Calculated properties

Within MACE-MPA-0 (machine-learned potential), Co2InSb in P21 is found to have an average volume per atom of 15.8 A^3/atom.
In the lab, MnCo2Si (Fm-3m) shows an ordered moment of 3.57 μB (Heusler, for Mn). Within GGA-PBEsol, Heusler MnCo2Si in Fm-3m is found to have an average DOS within approximately ±0.2 eV of the Fermi level of 0.300 states/eV per atom, a mean Fermi speed of 5.189 10⁵ m/s, a spin polarization near EF of 97.04 % and a max. atomic spin moment ms of 2.932 μ_B.
AlSb in F-43m (under 0.5 GPa) was studied in PET-OMat-S (machine-learned potential), where its ΔH relative to the wurtzite (B4) phase equals -3.87 meV atom⁻¹.
Within LAK, Co3Ni2Si10 in Immm (remark: doubtful: the k-mesh, or the interpolation on it, may be too coarse) is found to have an average DOS within approximately ±0.4 eV of the Fermi level of 0.197 states/eV per atom.
Within rev-vdW-DF2, Sn2AsBr in Pmn21 ((010) in-plane biaxial strain of -1%) is found to have an average volume per atom of 28.9 A^3/atom.
Within SevenNet-0+D3(BJ) (machine-learned potential), Cs3Na3O2Br2 in Fmmm is found to have a softest optical mode frequency at q = 0 (negative if unstable) of -49.76 cm⁻¹.
Measurements on CdS (P63mc) find a band gap of 2.45 eV (298 K). Within PBE0@PBE, wurtzite CdS is found to have a theoretical band gap of 2.87 eV.
Within PBE+U, EuZnAl in Pnma is found to have a max. atomic spin moment ms of 6.750 μ_B.